tetragonal LaRh2GaGe [I4mm, tetragonal], Si_Ga, substituted fraction x = 1/5 | hybrid DFT (HSE06) | substitutional energy: -0.68 eV
ScAg5 [P4/mmm], Cd substituting for Ag (next to 10 Ag), 1 in 20 | MACE-MPA-0 (machine-learned potential) | substitutional energy: -0.22 eV
cubic YB6 [Pm-3m, cubic], Ga_B, substituted fraction x = 1/24 | r2SCAN+SOC (remark: doubtful: it includes the strain energy of another functional's geometry) | substitutional energy: 3.44 eV
antiperovskite La3InO, Bi_In, substituted fraction x = 1/8 | hybrid DFT (HSE06) (remark: doubtful) | substitutional energy: -0.23 eV